## a Si dangling bond (backed by two Ge and one O) with added CH3 near the interface of HfO2/SiO2 on Si0.75Ge0.25(001) strained to Si, 0.4 Å into the Si0.75Ge0.25 from interface 4, the lower (001) face of Si0.75Ge0.25 against SiO2
HISS results
remark: one site in one model; the site was built around H, so may be tight; a lower structure may be missing; not checked against measurements
passivation reaction energy (negative if exothermic) exchanging atoms with graphite and H2 molecules (Fermi level at mid-gap of Si0.75Ge0.25): -2.51 eV
passivation reaction energy (negative if exothermic) from CH4, releasing 1/2 H2 (Fermi level at mid-gap of Si0.75Ge0.25): -1.06 eV

## Si dangling bond (backed by two Si and one O) with added CH3 near the interface of HfO2/SiO2 on Si(001), at a depth of 0.6 Å in Si, measured from interface 1 between its upper (001) face and SiO$_{2}$
HISS results
remark: one site in one model; the site was built around H, so may be tight; a lower structure may be missing; not checked against measurements
passivation reaction energy (negative if exothermic) exchanging atoms with graphite and H2 molecules (Fermi level at mid-gap of Si): -1.81 eV
reaction energy ΔE of defect + CH$_{4}$ → passivated defect + 1/2 H$_{2}$ (Fermi level at Si midgap, negative when exothermic): -0.35 eV